[GGA-PBEsol] elemental iron [Fm-3m] (remark: doubtful): lattice constant a = 3.403 Å, density = 9.413 g/cm³, mean distance to the nearest neighbour = 2.406 Å, shortest distance between two atoms = 2.406 Å [experimental value: a = 3.59 Å (γ, fcc); Fe (Im-3m): density = 7897 kg/m³ (293 K)]
[GGA-PBE] ZrTi7N4 [Amm2]: lattice constant a = 6.144 Å, lattice constant b = 7.013 Å, lattice constant c = 7.181 Å, density = 5.177 g/cm³, mean distance to the nearest neighbour = 2.079 Å, shortest distance between two atoms = 2.050 Å
[r²SCAN] cobalt sulfoantimonide [P2₁3]: lattice constant a = 5.826 Å [experimental value: a = 5.844 Å (ullmannite type, high-pressure modification, 298 K)]
[GGA-PBEsol] Hg₂SSe [P-4m2]: lattice constant a = 4.250 Å, lattice constant c = 6.011 Å